HCHO(ads) on W(110) was studied in RPBE//rev-vdW-DF2 (remark: the same calculation in rev-vdW-DF2 missed its lab check on binding energies), where its harmonic-oscillator adsorption free energy at 10 Pa, 200 °C equals -0.39 eV, its harmonic-oscillator adsorption free energy at 10 Pa, 300 °C equals -0.13 eV and its harmonic-oscillator adsorption free energy at 10 Pa, 400 °C equals 0.13 eV.
TaI₃ on the Si-terminated (101̄2) surface of TaSi₂ was studied in r2SCAN+rVV10//rev-vdW-DF2 (remark: the same calculation in rev-vdW-DF2 missed its lab check on binding energies; the surface itself rearranges), where its harmonic-oscillator adsorption free energy at 10 Pa, 200 °C equals -3.67 eV, its harmonic-oscillator adsorption free energy at 10 Pa, 300 °C equals -3.36 eV and its harmonic-oscillator adsorption free energy at 10 Pa, 400 °C equals -3.06 eV.
SiHCl₃* on Ni/Si-terminated NiSi(111) was studied in optB88-vdW//rev-vdW-DF2 (remark: the same calculation in rev-vdW-DF2 missed its lab check on binding energies), where its harmonic-oscillator adsorption free energy at 10 Pa, 200 °C equals 0.69 eV, its harmonic-oscillator adsorption free energy at 10 Pa, 300 °C equals 0.92 eV and its harmonic-oscillator adsorption free energy at 10 Pa, 400 °C equals 1.15 eV.
CH₃CHCHC(CH₃)O* on Al/Ni-terminated NiAl(110) was studied in rev-vdW-DF2 (remark: this method missed its lab check on binding energies), where its harmonic-oscillator adsorption free energy at 10 Pa, 200 °C equals 0.15 eV, its harmonic-oscillator adsorption free energy at 10 Pa, 300 °C equals 0.45 eV and its harmonic-oscillator adsorption free energy at 10 Pa, 400 °C equals 0.76 eV.
CpAl(N(CH₃)₂)2 on Al/Ir-terminated IrAl(110) was studied in optB88-vdW//rev-vdW-DF2 (remark: the same calculation in rev-vdW-DF2 missed its lab check on binding energies), where its harmonic-oscillator adsorption free energy at 10 Pa, 200 °C equals -1.67 eV, its harmonic-oscillator adsorption free energy at 10 Pa, 300 °C equals -1.31 eV and its harmonic-oscillator adsorption free energy at 10 Pa, 400 °C equals -0.96 eV.
Hacac adsorbed on Co(0001) (Hacac: acetylacetone (enol)) was studied in optB88-vdW//rev-vdW-DF2 (remark: the same calculation in rev-vdW-DF2 missed its lab check on binding energies), where its harmonic-oscillator adsorption free energy at 10 Pa, 200 °C equals 0.33 eV, its harmonic-oscillator adsorption free energy at 10 Pa, 300 °C equals 0.63 eV and its harmonic-oscillator adsorption free energy at 10 Pa, 400 °C equals 0.93 eV.
Within rev-vdW-DF2, the AlH₃(N(CH₃)₃) surface species on Cu(111) (remark: this method missed its lab check on binding energies) is found to have a harmonic-oscillator adsorption free energy at 10 Pa, 200 °C of -0.28 eV, a harmonic-oscillator adsorption free energy at 10 Pa, 300 °C of -0.02 eV and a harmonic-oscillator adsorption free energy at 10 Pa, 400 °C of 0.23 eV.
molecularly adsorbed 1,3-cyclopentadiene on Ru(101̄1) was studied in optB88-vdW//rev-vdW-DF2 (remark: the same calculation in rev-vdW-DF2 missed its lab check on binding energies; some starts fell apart, so it may be short-lived), where its harmonic-oscillator adsorption free energy at 10 Pa, 200 °C equals -1.18 eV, its harmonic-oscillator adsorption free energy at 10 Pa, 300 °C equals -0.89 eV and its harmonic-oscillator adsorption free energy at 10 Pa, 400 °C equals -0.60 eV.
CO on the Si-terminated (111) surface of CoSi₂ was studied in optB88-vdW//rev-vdW-DF2 (remark: the same calculation in rev-vdW-DF2 missed its lab check on binding energies), where its harmonic-oscillator adsorption free energy at 10 Pa, 200 °C equals -0.27 eV, its harmonic-oscillator adsorption free energy at 10 Pa, 300 °C equals -0.03 eV and its harmonic-oscillator adsorption free energy at 10 Pa, 400 °C equals 0.20 eV.
Within optB88-vdW//rev-vdW-DF2, the CH₃Br adsorbate on the Si termination of TiSi(210) (axis convention b < c < a) (remark: the same calculation in rev-vdW-DF2 missed its lab check on binding energies) is found to have a harmonic-oscillator adsorption free energy at 10 Pa, 200 °C of 0.28 eV, a harmonic-oscillator adsorption free energy at 10 Pa, 300 °C of 0.50 eV and a harmonic-oscillator adsorption free energy at 10 Pa, 400 °C of 0.72 eV.
Within optB88-vdW//rev-vdW-DF2, the adsorbed HBr species on the N-terminated (101̄1) facet of ε-phase TaN (remark: the same calculation in rev-vdW-DF2 missed its lab check on binding energies) is found to have a harmonic-oscillator adsorption free energy at 10 Pa, 200 °C of 0.18 eV, a harmonic-oscillator adsorption free energy at 10 Pa, 300 °C of 0.40 eV and a harmonic-oscillator adsorption free energy at 10 Pa, 400 °C of 0.61 eV.
CH₃F on the Al-terminated (110) surface of Al₃Ta was studied in rev-vdW-DF2 (remark: this method missed its lab check on binding energies), where its harmonic-oscillator adsorption free energy at 10 Pa, 200 °C equals 0.76 eV, its harmonic-oscillator adsorption free energy at 10 Pa, 300 °C equals 0.96 eV and its harmonic-oscillator adsorption free energy at 10 Pa, 400 °C equals 1.15 eV.
Within optB88-vdW//rev-vdW-DF2, Al(C₂H₅)₂I on Al-terminated γ-TiAl(110) (remark: the same calculation in rev-vdW-DF2 missed its lab check on binding energies; some starts fell apart, so it may be short-lived) is found to have a harmonic-oscillator adsorption free energy at 10 Pa, 200 °C of -0.04 eV, a harmonic-oscillator adsorption free energy at 10 Pa, 300 °C of 0.25 eV and a harmonic-oscillator adsorption free energy at 10 Pa, 400 °C of 0.54 eV.
NH₃* on Hf/N-terminated HfN(100) was studied in optB88-vdW//rev-vdW-DF2 (remark: the same calculation in rev-vdW-DF2 missed its lab check on binding energies; the program warned about an electronic state), where its harmonic-oscillator adsorption free energy at 10 Pa, 200 °C equals -0.02 eV, its harmonic-oscillator adsorption free energy at 10 Pa, 300 °C equals 0.19 eV and its harmonic-oscillator adsorption free energy at 10 Pa, 400 °C equals 0.40 eV.
the Ni(acetylacetonate)2 adsorbate on the Ni(111) slab (acac: acetylacetonate) was studied in rev-vdW-DF2 (remark: this method missed its lab check on binding energies), where its harmonic-oscillator adsorption free energy at 10 Pa, 200 °C equals -0.60 eV, its harmonic-oscillator adsorption free energy at 10 Pa, 300 °C equals -0.25 eV and its harmonic-oscillator adsorption free energy at 10 Pa, 400 °C equals 0.10 eV.
atomic I adsorbed on Rh(111) was studied in optB88-vdW//rev-vdW-DF2 (remark: the same calculation in rev-vdW-DF2 missed its lab check on binding energies), where its harmonic-oscillator adsorption free energy at 10 Pa, 200 °C equals -2.30 eV, its harmonic-oscillator adsorption free energy at 10 Pa, 300 °C equals -2.09 eV and its harmonic-oscillator adsorption free energy at 10 Pa, 400 °C equals -1.88 eV.
MoOCl₂(ads) on Mo(321) was studied in optB88-vdW//rev-vdW-DF2 (remark: the same calculation in rev-vdW-DF2 missed its lab check on binding energies; some starts fell apart, so it may be short-lived), where its harmonic-oscillator adsorption free energy at 10 Pa, 200 °C equals -4.67 eV, its harmonic-oscillator adsorption free energy at 10 Pa, 300 °C equals -4.37 eV and its harmonic-oscillator adsorption free energy at 10 Pa, 400 °C equals -4.07 eV.
IrF4 adsorbed on Ir(211) was studied in RPBE//rev-vdW-DF2 (remark: the same calculation in rev-vdW-DF2 missed its lab check on binding energies; some starts fell apart, so it may be short-lived), where its harmonic-oscillator adsorption free energy at 10 Pa, 200 °C equals -0.92 eV, its harmonic-oscillator adsorption free energy at 10 Pa, 300 °C equals -0.66 eV and its harmonic-oscillator adsorption free energy at 10 Pa, 400 °C equals -0.40 eV.
adsorbed F atom on RhAl(110) with mixed Al–Rh termination was studied in optB88-vdW//rev-vdW-DF2 (remark: the same calculation in rev-vdW-DF2 missed its lab check on binding energies), where its harmonic-oscillator adsorption free energy at 10 Pa, 200 °C equals -3.81 eV, its harmonic-oscillator adsorption free energy at 10 Pa, 300 °C equals -3.61 eV and its harmonic-oscillator adsorption free energy at 10 Pa, 400 °C equals -3.42 eV.
Cu(P(CH3)3)Cp adsorbed on Al-terminated θ-CuAl2(001) was studied in optB88-vdW//rev-vdW-DF2 (remark: the same calculation in rev-vdW-DF2 missed its lab check on binding energies), where its harmonic-oscillator adsorption free energy at 10 Pa, 200 °C equals -0.54 eV, its harmonic-oscillator adsorption free energy at 10 Pa, 300 °C equals -0.26 eV and its harmonic-oscillator adsorption free energy at 10 Pa, 400 °C equals 0.02 eV.
Within optB88-vdW//rev-vdW-DF2, SiClI3 adsorbed on Si-terminated hexagonal MoSi2(10-11) (remark: the same calculation in rev-vdW-DF2 missed its lab check on binding energies) is found to have a harmonic-oscillator adsorption free energy at 10 Pa, 200 °C of 0.52 eV, a harmonic-oscillator adsorption free energy at 10 Pa, 300 °C of 0.79 eV and a harmonic-oscillator adsorption free energy at 10 Pa, 400 °C of 1.05 eV.
adsorbed HCp on the (110) surface of CoAl terminated by both aluminum and cobalt was studied in rev-vdW-DF2 (remark: this method missed its lab check on binding energies), where its harmonic-oscillator adsorption free energy at 10 Pa, 200 °C equals -0.61 eV, its harmonic-oscillator adsorption free energy at 10 Pa, 300 °C equals -0.33 eV and its harmonic-oscillator adsorption free energy at 10 Pa, 400 °C equals -0.04 eV.
Within r2SCAN+rVV10//rev-vdW-DF2, chd adsorbed on Al-terminated Al3Ti(110) (chd: 1,3-cyclohexadiene) (remark: the same calculation in rev-vdW-DF2 missed its lab check on binding energies) is found to have a harmonic-oscillator adsorption free energy at 10 Pa, 200 °C of 0.47 eV, a harmonic-oscillator adsorption free energy at 10 Pa, 300 °C of 0.73 eV and a harmonic-oscillator adsorption free energy at 10 Pa, 400 °C of 0.98 eV.
CH₃CHCH₂ adspecies on the Si-terminated (011) surface of PtSi (cell axes b < a < c) was studied in r2SCAN+rVV10//rev-vdW-DF2 (remark: the same calculation in rev-vdW-DF2 missed its lab check on binding energies), where its harmonic-oscillator adsorption free energy at 10 Pa, 200 °C equals -0.69 eV, its harmonic-oscillator adsorption free energy at 10 Pa, 300 °C equals -0.41 eV and its harmonic-oscillator adsorption free energy at 10 Pa, 400 °C equals -0.14 eV.
CH₃NCCH₂ adspecies on the Si-terminated (011) surface of IrSi (cell axes b < a < c) was studied in optB88-vdW//rev-vdW-DF2 (remark: the same calculation in rev-vdW-DF2 missed its lab check on binding energies), where its harmonic-oscillator adsorption free energy at 10 Pa, 200 °C equals -1.00 eV, its harmonic-oscillator adsorption free energy at 10 Pa, 300 °C equals -0.70 eV and its harmonic-oscillator adsorption free energy at 10 Pa, 400 °C equals -0.41 eV.
Within RPBE//rev-vdW-DF2, CH₃CH(CH₃)NCCH₂ on the Si-terminated (111) surface of NiSi₂ (remark: the same calculation in rev-vdW-DF2 missed its lab check on binding energies) is found to have a harmonic-oscillator adsorption free energy at 10 Pa, 200 °C of 0.59 eV, a harmonic-oscillator adsorption free energy at 10 Pa, 300 °C of 0.90 eV and a harmonic-oscillator adsorption free energy at 10 Pa, 400 °C of 1.21 eV.
Within rev-vdW-DF2, SiH₃CH₃* on Co/Si-terminated CoSi(100) (remark: this method missed its lab check on binding energies) is found to have a harmonic-oscillator adsorption free energy at 10 Pa, 200 °C of -0.02 eV, a harmonic-oscillator adsorption free energy at 10 Pa, 300 °C of 0.23 eV and a harmonic-oscillator adsorption free energy at 10 Pa, 400 °C of 0.47 eV.
TiF₄ on (131)-oriented C54 TiSi₂ with a mixed Si/Ti terminating layer (crystal axes chosen so that a < b < c) was studied in RPBE//rev-vdW-DF2 (remark: the same calculation in rev-vdW-DF2 missed its lab check on binding energies; some starts fell apart, so it may be short-lived), where its harmonic-oscillator adsorption free energy at 10 Pa, 200 °C equals -0.33 eV, its harmonic-oscillator adsorption free energy at 10 Pa, 300 °C equals -0.08 eV and its harmonic-oscillator adsorption free energy at 10 Pa, 400 °C equals 0.17 eV.
adsorbed NO on the Ni-terminated (100) surface of δ-Ni₂Si (axis convention b < a < c) was studied in rev-vdW-DF2 (remark: this method missed its lab check on binding energies), where its harmonic-oscillator adsorption free energy at 10 Pa, 200 °C equals -1.01 eV, its harmonic-oscillator adsorption free energy at 10 Pa, 300 °C equals -0.78 eV and its harmonic-oscillator adsorption free energy at 10 Pa, 400 °C equals -0.55 eV.
Within rev-vdW-DF2, MoCl₄/β-Mo₂N(001) (mixed Mo/N termination) (remark: this method missed its lab check on binding energies) is found to have a harmonic-oscillator adsorption free energy at 10 Pa, 200 °C of -4.37 eV, a harmonic-oscillator adsorption free energy at 10 Pa, 300 °C of -4.07 eV and a harmonic-oscillator adsorption free energy at 10 Pa, 400 °C of -3.78 eV.
Al(MeCp) adsorbed on Al/Sc-terminated Al3Sc(111) was studied in optB88-vdW//rev-vdW-DF2 (remark: the same calculation in rev-vdW-DF2 missed its lab check on binding energies), where its harmonic-oscillator adsorption free energy at 10 Pa, 200 °C equals -0.53 eV, its harmonic-oscillator adsorption free energy at 10 Pa, 300 °C equals -0.27 eV and its harmonic-oscillator adsorption free energy at 10 Pa, 400 °C equals -0.02 eV.